First-principles data

| Compound | Case | Theory | Greatest force pulling the N back [eV/Å] | Rise of the N at the greatest force [Å] | Angle of its flight from the normal (as the N comes clear) [degrees] | Kinetic energy of its lateral motion (as the N comes clear) [eV] | Kinetic energy of the slab (as the N comes clear) [eV] | Largest displacement in the slab (as the N comes clear) [Å] |
|---|---|---|---|---|---|---|---|---|
| bare (10-10)-oriented GaN surface | recoil ejection of N from the surface, kick along the outward normal to the N atom, which has 4 N-Ga bonds to the surface and lies 0.91 Å below the highest atom, 0.99 nm² cell at 0 K, one trajectory after a recoil of 9.16 eV | r2SCAN molecular dynamics | 5.15 | 1.77 | 32 | 0.11 | 0.40 | 0.58 |